First-principles data

The reaction Mo(CO)3(cht·H)* + H2 → MoH(CO)3(cht·H)* + H* (with that H on an atom that held the fragment) on methylated amorphous SiO2 (a model of SiOCH), with 2.8 Si-CH3 and 1.4 OH per nm², carrying the product of O-H* + Mo(cht)(CO)3 → O-Mo(CO)3(cht·H)* (1.45 nm² cell, gas at 10 Pa) was studied in transition-state theory on rev-vdW-DF2//r²SCAN+rVV10 (remark: not checked against measurements; a higher saddle may lie on the way; one patch of a glass that a learned potential made; the precursor's own reaction is doubtful; the slab may have a lower form; with estimated vibrations), where its lg(k/s⁻¹) for the reaction starting from the adsorbed state, 250 °C equals 0.7.
The reaction HfCl4 → HfCl3* + Cl* at a full inhibitor layer of butyltrihydroxysilane (bound by Si(nBu)(OH)3 + OH* → SiC4H11O3* + H2O; 4.2 per nm²) on amorphous HfO2 with 6.7 OH per nm² (1.19 nm² cell, gas at 10 Pa) was studied in transition-state theory on HSE06-D3(BJ)//r²SCAN+rVV10 (remark: not checked against measurements; a lower path may exist; from a constrained structure, not a true saddle; one patch of a glass that a learned potential made; the reference layer relaxed to a lower form; the top is only an upper limit; the top may be a constrained point on the way into the layer; with estimated vibrations), where its lg(k/s⁻¹) for the reaction starting from the adsorbed state, 250 °C equals 2.5.
Within transition-state theory on rev-vdW-DF2//r²SCAN+rVV10, the reaction AlH3(NMe3) → AlH3* + NMe3* (AlH3(NMe3) = trihydrido(trimethylamine)aluminium) at a full inhibitor layer of butanethiol (bound by BuSH → C4H9S* + ½ H2; 6.1 per nm²), less one molecule per cell, on bare copper(111) (supercell area 1.48 nm², p_gas = 10 Pa) (remark: not checked against measurements; a higher saddle may lie on the way; from a constrained structure, not a true saddle; the top may be a constrained point on the way into the layer; with estimated vibrations) is found to have a lg(k/s⁻¹) for the reaction starting from the adsorbed state, 250 °C of 8.2.